At the PET-OMat-S (machine-learned potential) level, antifluorite Na2Se shows a Tr(κ_L)/3 at 300 K of 3.431 W m⁻¹ K⁻¹ and a directionally averaged lattice thermal conductivity at 300 K without isotope scattering of 3.464 W m⁻¹ K⁻¹.
At the OFR2 level, tetragonal Ta5V (P4/mmm, #123) shows an atomic volume of 17 Å3/atom.